{"compound": "wurtzite AlN", "space_group": "P63mc", "system": "Ga on Al's site next to Hf on Al's site, charge -1", "method": "r2SCAN", "remark": "such values missed their lab check", "N 1s initial-state CLS (binding-energy scale, perfect-crystal reference) of one atom at a distance of 2.0 Å from the defect centre [eV]": -1.85, "N 1s initial-state CLS (binding-energy scale, perfect-crystal reference) of one atom at a distance of 2.2 Å from the defect centre [eV]": -0.82, "ΔE_B(N 1s) relative to the perfect crystal (initial state, mean of 2 atoms 2.6 Å from the defect centre) [eV]": -0.18, "ΔE_B(N 1s) relative to the perfect crystal (initial state, mean of 2 atoms 3.0 Å from the defect centre) [eV]": -0.46, "N 1s initial-state CLS (binding-energy scale, perfect-crystal reference) of one atom at a distance of 3.4 Å from the defect centre [eV]": -0.71, "ΔE_B(N 1s) relative to the perfect crystal (initial state, mean of 2 atoms 4.2 Å from the defect centre) [eV]": -1.01}